DFT results

Q: What does r2SCAN give for Zr4ZnC2S (space group P-6m2)?
A: The real dielectric function ε1(633 nm) is 0.76 and the imaginary part of the dielectric constant at a wavelength of 633 nm is 12.